non-crystalline SiO₂ with 4.1 surface OH per nm², reaction O-H* + O-InMe2* → (O)2InMe* + CH4 (later ligand exchange; following O-H* + InMe3 → O-InMe2* + CH4; the grafted In is bonded to one O of the surface), 1.45 nm² supercell / HSE06-D3(BJ)//r2SCAN+rVV10 (remark: r2SCAN+rVV10 missed its lab check on barriers; one patch of a glass that a learned potential made) / E_act 1.14 eV / reverse barrier from the adsorbed products 1.04 eV
Si(100)-(2×1), with one OH and one H on each dimer, and every OH on the same side of the row, reaction Si-H* + Ru(EtCp)2 → Si-Ru(EtCp)* + EtCpH (Ru(EtCp)2 = bis(ethylcyclopentadienyl)ruthenium) at a full inhibitor layer of (dimethylamino)trimethylsilane (bound by SiMe3(NMe2) + H* → SiC3H9* + C2H7N; 3.4 per nm²), 1.18 nm² cell / ωB97M-V//r2SCAN+rVV10 (remark: not checked against measurements; crowded by its periodic images; from a constrained structure, not a true saddle) / ΔE‡ (from the adsorbed state) 7.87 eV